First-principles data

crystal & space group & theory & result \\
\hline
Al2AsP & P21/m & PBE & density ρ 2.889 g/cm^3; average nearest-neighbour interatomic distance 2.391 angstrom; a-axis length 6.887 angstrom; b 3.975 angstrom; lattice constant c 7.093 angstrom; interaxial angle β in the conventional cell 108.9 degrees \\
SnW2TiS8 & C2/m & r2SCAN & density ρ 5.255 g/cm^3; average nearest-neighbour interatomic distance 2.427 angstrom; a-axis length 11.80 angstrom; b 6.660 angstrom; lattice constant c 7.460 angstrom; interaxial angle β in the conventional cell 121.5 degrees \\
AlSc5N6 & P31m & PBE & density ρ 3.565 g/cm^3; average nearest-neighbour interatomic distance 2.062 angstrom; a-axis length 6.326 angstrom; lattice constant c 4.512 angstrom; average distance from Al to its 4 nearest neighbors 1.988 angstrom; average distance from Sc to its 4 nearest neighbors 2.159 angstrom \\
In4CdZnO8 & F-43m & PBEsol & density ρ 6.792 g/cm^3; average nearest-neighbour interatomic distance 2.128 angstrom; a-axis length 9.078 angstrom; average distance from Zn to its 4 nearest neighbors 2.063 angstrom; average distance from Cd to its 4 nearest neighbors 2.165 angstrom \\